Sr<sub>5</sub>Cd<sub>3</sub>Sb<sub>3</sub>F<sub>7</sub> [P4/nmm], carriers: holes by HSE06 with spin-orbit coupling where it matters, at 300 K => density-of-states mass of the holes in HSE06 0.80 mₑ
BaCd<sub>2</sub>P<sub>2</sub> [P-3m1] by HSE06 with spin-orbit coupling where it matters, at 300 K => density-of-states mass of the holes in HSE06 0.49 mₑ
Sr<sub>2</sub>Cd<sub>2</sub>SbAsF<sub>2</sub> [P4mm] by HSE06 with spin-orbit coupling where it matters, at 300 K => density-of-states mass of the holes in HSE06 1.10 mₑ